Calculated properties

We ran GW (G0W0@LDA) on trigonal CdZnS2 [P3m1] (-3% biaxial strain in the (11-20) plane) and found that its theoretical minimum vertical band gap is 2.555 eV.

When rock-salt columbium carbide [Fm-3m] is calculated with PBE, the mean density of states in a window of roughly ±0.2 eV centred on EF is 0.372 states/eV per atom and the Fermi velocity averaged over the Fermi surface is 8.018 10⁵ m/s.